First-principles data

rhombohedral GaAl3BAs5 in R3m, rhombohedral
functional: r²SCAN
heat of formation: -0.35 eV/atom

MgPb2Zn3Te6 in Pmm2
functional: r²SCAN
heat of formation: -0.49 eV/atom

Ba4Co in Pm-3m
functional: MACE-MPA-0 (machine-learned potential)
heat of formation: 0.25 eV/atom

tetragonal Sr2Pd3AgBi4 in P-4m2, tetragonal
functional: r²SCAN+rVV10
remark: doubtful: it includes the strain energy of another functional's geometry
heat of formation: -0.56 eV/atom

MgNi5 in P-62m
functional: MS-PBEl
remark: doubtful: it includes the strain energy of another functional's geometry
heat of formation: 0.01 eV/atom

monoclinic Au2HgSiS3Se in Cm, monoclinic
functional: WC
remark: doubtful: it includes the strain energy of another functional's geometry
heat of formation: -0.21 eV/atom

orthorhombic VMnIrRh in Pmmm, orthorhombic
functional: r²SCAN+rVV10
remark: doubtful
heat of formation: -0.46 eV/atom

orthorhombic Sr3Zn6Ga3PbGe2 in Fmm2, orthorhombic
functional: r²SCAN
heat of formation: -0.41 eV/atom